formula & symmetry & case & method & remark & result \\
\hline
MgAl₂Se₄ & No. 166 & - & HSE06+D3(BJ) & - & computed smallest direct gap 2.136 eV \\
LiVTe₂ & No. 164 & - & DFT (PBEsol) & - & DOS within ~0.4 eV of EF 0.576 states/eV per atom; total energy with respect to the P63/mmc-ordered phase 111.9 meV atom⁻¹ \\
SrSn2NiF8 & P2/m & - & HISS & doubtful & hole effective mass (harmonic mean over directions) 1.233 m0 \\
Li₂I₃BrF₂ & No. 107 & - & DFT (PBEsol) & - & mean atomic volume 26.0 Å³ per atom \\
Nb₃Co & No. 123 & - & PBEsol+DMFT & - & largest persistent d-electron local moment in the paramagnet 0.658 Bohr magnetons; largest unscreened (instantaneous) d-shell local moment 1.746 Bohr magnetons; quasiparticle mass renormalization 1.698 \\
CoPtRh₃Al₃ & No. 99 & - & MACE-MPA-0 (machine-learned potential) & without LO-TO splitting & highest phonon wavenumber at q = 0 (without LO–TO splitting) 346 1/cm \\
TiTeSe₂ & No. 6 & +2.4% uniaxial strain along [100] & r²SCAN+D3(BJ) & - & elastic strain energy 4.019 meV atom⁻¹; uniaxial stress (+ tensile, − compressive) 2.334 GPa \\
BaCaPb & No. 62 & -0.5% biaxial strain in the (100) plane & HSE06 hybrid DFT & - & computed Eg 0.65 eV \\